| crystal | symmetry | case | method | Bader charge of Sc [e] | magnetic moment of Sc [μB] | shortest Sc-C distance [Å] |
|---|---|---|---|---|---|---|
| TiC | Fm-3m | Sc on Ti's site | DFT-r2SCAN | 1.68 | 0 | 2.22 |